FeNi<sub>2</sub>Te<sub>4</sub> [C2/m, No. 12], under biaxial strain of +2% in the (001) plane / DFT-r2SCAN / lowest optical-branch frequency at the BZ center (negative for an imaginary mode): 53.28 cm⁻¹
BePb3STe3 [R3m] / DFT (LDA) (remark: without LO-TO splitting) / highest phonon wavenumber at q = 0 (without LO–TO splitting): 592 cm⁻¹